DFT results

Formula  Space group  System  Functional  Remark  Optical ionization energy (vertical) for electron detrapping from charge -3 [eV]
cubic Y2O3  Ia-3  Sn on Y's site, on the Y site with 6 O neighbours at a mean 2.28 Å, net spin 1 μB at charge -2 and 0 μB at charge -3  DD-r2SCAN  one charge is never the lowest (negative U); such values missed their lab check  1.65